First-principles data

According to r2SCAN meta-GGA, an O atom (bonded to 3 Ga; 2.75 Å from the defect) at an O vacancy (charge +2; the missing O was bonded to 2 Ga and 2 Zn; nearest metals Zn at 2.1 Å, Ga at 2.3 Å, Ga at 2.4 Å, Zn at 2.4 Å and Ga at 2.9 Å) in low-density amorphous InGaZnO4 (5.53 g/cm³) (remark: not checked against measurements; a learned potential made the glass; without the cell's charged background, about 0.2 eV higher per unit of positive charge; with the core hole its sign may differ) has an initial-state O 1s binding-energy shift (relative to its element's mean in the defect-free film) of 1.19 eV and an initial-state O 1s binding-energy shift (relative to the same atom without the defect) of 0.76 eV.